TaNb$_{2}$Bi$_{3}$ [Cm] by r2SCAN → heat of formation 0.35 eV per atom
ordered CdS$_{0.6}$Se$_{0.4}$ [R3m] by LDA → heat of formation -0.61 eV per atom
Fe$_{2}$CoPt [P4mm] by PBE (remark: doubtful: it includes the strain energy of another functional's geometry) → heat of formation -0.12 eV per atom
AuGaCl$_{4}$ [C2/m] by PBE+D3(BJ) → heat of formation -0.69 eV per atom
Ga4TeSeS2 [P3m1] by LDA (remark: doubtful: it includes the strain energy of another functional's geometry) → heat of formation -0.49 eV per atom
V4C3N [Pm-3m] by PBE (remark: doubtful: it includes the strain energy of another functional's geometry) → heat of formation -0.64 eV per atom
rock-salt HfN by PBE → heat of formation -1.75 eV per atom; vs observed: formation enthalpy = -371 kJ/mol
SnPb$_{4}$SSe$_{4}$ [I4mm] by PET-MAD-S 1.6 (machine-learned potential) (remark: doubtful: it includes the strain energy of another functional's geometry) → heat of formation -0.63 eV per atom